DFT results

Calculations on a N substitutional on O (NO) in cubic O3Sc2 (#206) (spin magnetic moments of 1 and 2 μB in charge states +4 and +3, respectively, metastable in charge state +3) with HISS (remark: it has rearranged away from the named sites; one charge is never the lowest (negative U); a lower electronic state was found; from an extrapolated curve; such barriers missed their lab check, and real ones can be far lower) yield an Eb,n (classical, CC diagram, q = +4 before capture) of 0.54 eV.
Calculations on the band of the O-C stretch of CH3 bonded to O (mixed with the Si-O stretch of O bonded to C and Si; 8 modes per cell) on α-cristobalite SiO2(101) with 4.9 OCH3 per nm² (1.6 nm² cell) with GGA-PBEsol (remark: not checked against measurements; rough, from few k-points) yield a per-cell infrared absorption intensity summed over x and y in the surface plane of 210 km/mol.
With rev-vdW-DF2, we obtain for H2 on NH/Ru(0001) at a precoverage of 9.8 NH/nm² (1.02 nm² surface supercell) a H–H bond length in the adsorbate of 0.76 angstrom.
With HSE, we obtain for the Mg–Be complex (MgC–BeC) in C (#227) (charge -1, spin 1/2, about Cs symmetry, nucleus: C with 4 C at 1.53 to 1.55 Å, 2.38 Å from the atom with the most spin, mean of 2 alike) a ¹³C hyperfine tensor eigenvalue with the smallest absolute value of 22.4 MHz, an intermediate-magnitude principal value of the ¹³C hyperfine tensor of 22.7 MHz, a ¹³C hyperfine tensor eigenvalue with the largest absolute value of 36.7 MHz and a core-polarization contribution to the ¹³C isotropic hyperfine coupling constant of -4.47 MHz.
With r2SCAN+rVV10//rev-vdW-DF2, we obtain for the conversion of surface-bound BH3 to surface-bound BH2 and one H adatom on Ir(111) with acac preadsorbed at an areal density of 3.1 nm⁻² (1.61 nm² cell, acac: acetylacetonate) (remark: the same calculation in rev-vdW-DF2 missed its lab check on clean surfaces' barriers; the layer has a lower arrangement that the search missed; the search may have missed a lower arrangement of the layer; any barrier to entering the layer is left out; no saddle was found on the path; further bonds break past the saddle; the top lies below the separated reactants or products) a barrier along the proposed path, relative to the gas-phase reactant of -2.71 eV.
Calculations on the reaction Al(Me-amd)(C2H5)2* → Al(C2H5)2* + Me-amd* on Al/Cu-terminated θ-CuAl2(101) (Me-amd: N,N'-dimethylacetamidinate) with harmonic transition-state theory on RPBE//rev-vdW-DF2 (remark: the reactant is unbound in this method, so this means little) yield a decadic logarithm of the forward rate coefficient in s⁻¹ at 200 °C of 11.1, a decadic logarithm of the forward rate coefficient in s⁻¹ at 300 °C of 11.5 and a decadic logarithm of the forward rate coefficient in s⁻¹ at 400 °C of 11.7.
Calculations on interstitial C at the Σ5 (310)[001] symmetric tilt grain boundary in fcc Cu (one C atom per 0.20 nm² of boundary, pulled along its normal at 0 K with the lateral lattice held, 40-site bicrystal 3.6 Å across at its narrowest with boundaries 12 Å apart) with r²SCAN (remark: not checked against measurements; usually a few % past an instability) yield an ideal tensile strength (maximum normal stress) of 15.6 GPa.
Calculations on MoCl5 adsorbed on 4H-SiC(0001), with one H on each top Si atom (coverage 1.02 per nm², intact) with RPBE-D3//r2SCAN+rVV10 (remark: not checked against measurements; the gap nearly closes, so it's sensitive to the cell and method) yield an adsorption energy E_ads (negative = exothermic) of -0.42 eV.
Calculations on an O atom (bonded to 2 In and 2 Zn at 1.96 to 2.18 Å) in amorphous In-Zn oxide (In:Zn = 1:3) (defect-free, quenched sample 6) with LAK on r2SCAN geometries (remark: such values missed their lab check; a learned potential made the glass) yield a ¹⁷O quadrupolar coupling constant C_Q of 1.02 MHz.
With HSE06 on r2SCAN geometries, we obtain for an O atom (bonded to 2 In, 1 Ga and 1 Zn; 3.38 Å from the defect) at interstitial H (charge +1; as a hydroxyl; nearest metals Ga at 2.4 Å, Zn at 2.6 Å, Zn at 2.7 Å, In at 2.7 Å and Ga at 3.0 Å) in a-In–Ga–Zn–O with cation ratio In:Ga:Zn = 2:1:3 (remark: such values missed their lab check; a learned potential made the glass) a ¹⁷O quadrupolar coupling constant C_Q of 2.96 MHz.
With r²SCAN, we obtain for the Al_Rh-H_i pair in Rh (#225) (108-site cell, d_pair = 4.25 Å, 1 host neighbor in common, CN(H–Rh) = 6) a relaxation volume difference ΔΩ_rel (pair minus sum of isolated defects) of -0.1 Å³, a largest shift in position of any host atom of 0.05 angstrom, a partial charge on aluminum from Bader analysis of 2.07 e, a d_min(Al-Rh) of 2.65 angstrom, a displacement of Al from the ideal lattice site of 0.00 angstrom and a partial charge on hydrogen from Bader analysis of -0.08 e.
With PBEsol on r2SCAN geometries, we obtain for substitutional magnesium on an ruthenium site in a-Ru50Ti50 (average over sites) (remark: not checked against measurements; a learned potential made the glass; only 2 sites gave a value; sites were chosen for an easy hop of the host's atom) a jump barrier into an adjacent ruthenium vacancy of 0.26 eV.
With DD-RSH-CAM, we obtain for Rh on Zn's site in MgZnO2 (Pmc21) (an ordered alloy) a shortest Rh–O bond length, q = 0 of 2.12 angstrom, an off-center distance of the Rh dopant, charge state 0 of 0.03 angstrom, a shortest Rh–O bond length, q = -1 of 2.19 angstrom and an off-center distance of the Rh dopant, charge state -1 of 0.21 angstrom.
With HSE06 ΔSCF on r2SCAN+rVV10 geometries, we obtain for a surface O atom (bonded to H and 2 La, and to Ti of the adsorbate; 0.1 Å above the adsorbate-free surface's top heavy atom) beside the adsorbed product of the step O-Ti(NMe2)3* + H2O → O-Ti(NMe2)2(OH)* + HNMe2 (earlier: Ti(NMe2)4 binds at O-H and loses NMe2 as HNMe2) on hydroxylated h-La2O3(0001) with 10.0 OH nm⁻² (adsorbate coverage of 0.83 per nm²) (remark: its lab check passed, but had no case like this; one of several forms of this termination; the surface is metastable, as it has a lower form; the substrate's O line converged slowly; the product may have lower forms; a little less sure, as it converged slowly) an EB(O 1s) − EB(substrate O 1s) of 2.68 eV.
Calculations on an isolated Co adatom on Ta(110) whose top layer contains Cr at a fraction of 1/4 with r2SCAN+rVV10 (remark: this method missed its lab check on metal adatoms; functionals disagree on its spin; the added element's arrangement is assumed) yield an adsorption energy relative to the free atom (negative = bound) of -4.567 eV.
With r2SCAN + T-matrix and Boltzmann transport, we obtain for the C interstitial (C_{i}) in α-Al2O3 (#167) (N_defect = 1e20 cm^-3, charge state -2, free-carrier scattering omitted) (remark: this method missed its lab check on dopants that give free carriers; the defect's scattering is probably a little low) a mean phonon-defect scattering rate τ⁻¹ at a frequency of 2 THz of 2.5 ns⁻¹, a mean phonon-defect scattering rate τ⁻¹ at a frequency of 3 THz of 22 ns⁻¹, a mean phonon-defect scattering rate τ⁻¹ at a frequency of 4 THz of 200 ns⁻¹, a mean phonon-defect scattering rate τ⁻¹ at a frequency of 6 THz of 210 ns⁻¹, a mean phonon-defect scattering rate τ⁻¹ at a frequency of 8 THz of 190 ns⁻¹ and a mean phonon-defect scattering rate τ⁻¹ at a frequency of 12 THz of 210 ns⁻¹.
Calculations on the reaction Zr(C2H5)CpCl2* → ZrCpCl2* + C2H5* on Al-terminated D023-ZrAl3(110) with harmonic transition-state theory on RPBE//rev-vdW-DF2 (remark: a bond is so stretched that an adsorbate may be little more than its pieces) yield a decadic logarithm of the forward rate coefficient in s⁻¹ at 200 °C of 12.9, a decadic logarithm of the forward rate coefficient in s⁻¹ at 300 °C of 12.9 and a decadic logarithm of the forward rate coefficient in s⁻¹ at 400 °C of 12.8.
Calculations on a surface Hf atom (bonded to 6 O, and to S of the adsorbate; 1.9 Å below the adsorbate-free surface's top heavy atom) beside reacted H2S (split into SH (on Hf) and H (on O)) on hydroxyl-covered m-HfO2(-111) with terminal OH at 2.3/nm², bridging OH at 2.3/nm² and H2O at 2.3/nm² (adsorbate coverage of 0.76 per nm²) with r2SCAN on r2SCAN+rVV10 geometries (remark: other products may be lower) yield a Hf Bader charge (ground state) of 2.61 e and a net Bader charge of the core-ionized hafnium atom, core-hole charge included of 2.71 e.
Calculations on a Ga atom (bonded to 5 O; 3.30 Å from the defect) at an O vacancy holding one H (charge +1; as H on metal; the missing O was bonded to 2 Ga and 1 Zn; nearest metals Ga at 1.7 Å, Zn at 2.0 Å, Ga at 2.5 Å, Zn at 2.9 Å and Ga at 3.1 Å) in non-crystalline Ga-Zn oxide of metal composition Ga:Zn = 2:1 with HSE06 on r2SCAN geometries (remark: such values missed their lab check; a learned potential made the glass; includes a lasting rearrangement of the glass) yield a ⁷¹Ga NMR quadrupolar coupling parameter C_Q of 18.0 MHz.
Calculations on a Ga vacancy near the Al2O3/Ga-terminated GaAs(001) interface (9.0 Å into the GaAs from interface 2, the lower cation-terminated (001) face of GaAs against Al2O3, at a site bonded to 4 As) with HSE (remark: one site in one model; the defect moves or rebonds away from this site) yield a total spin magnetization in charge state 0 of 1 Bohr magnetons, a shortest As···As separation across the vacancy, charge state 0 of 2.48 angstrom and a Hirshfeld spin population of the most spin-polarized atom, Ga, charge state 0 of 0.31 Bohr magnetons.
With ωB97M-V/SMD//B3LYP-D4 with 12 explicit outer waters, we obtain for [Hf(OH)4(H2O)2](aq) + C4H7NO4(aq) = [Hf(C4H6NO4)(OH)3(H2O)2](aq) + H2O (ligand, in any protonation state: L-aspartate) (remark: not checked against measurements, and ωB97M-V/SMD's mean absolute error on binding constants is 2.5 log units) a logarithm of the equilibrium constant (log_10 K) at 25 °C of 8.2 and a ΔG° of reaction at 25 °C of -46.8 kJ/mol.
With r2SCAN-D4//ωB97X-D3(BJ), we obtain for the homogeneous gas reaction in which Pt(CH3)2 oxidatively adds SiHCl3 to afford PtH(SiCl3)(CH3)2 (remark: the same calculation in ωB97M-V missed its lab check on activation energies) a relative enthalpy ΔH of the singlet TS in step 2 of 2 at 298 K (separated reactants as zero) of -113.3 kJ/mol.
Calculations on a freestanding NW (wire axis ∥ [10-10], D = 0.62 nm) of NTa2 (#164) (12 atoms/cell, cell formula Ta8N4, 300 K, I ∥ wire axis) with r²SCAN (remark: not checked against measurements; magnetic here, unlike the bulk, perhaps spuriously; another spin state competes) yield a ballistic conductance for a Fermi level shift of -0.2 eV of 1.17 G₀, a ballistic conductance for a Fermi level shift of -0.1 eV of 1.31 G₀, a ballistic conductance for a Fermi level shift of +0.1 eV of 2.33 G₀ and a ballistic conductance for a Fermi level shift of +0.2 eV of 2.90 G₀.
With r2SCAN + T-matrix and Boltzmann transport, we obtain for Be on In's site in bixbyite In2O3 (Ia-3) (C2-symmetric In site, charge +3, Be relaxed off the site, no free-carrier scattering, 1e20 defects/cm³, 300 K, relaxation-time approximation) (remark: this method missed its lab check on dopants that give free carriers; the defect's scattering is probably a little low) a phonon frequency at 50% cumulative lattice thermal conductivity of 1.2 THz and a phonon mean-free-path threshold below which 50% of heat conduction occurs of 180 nm.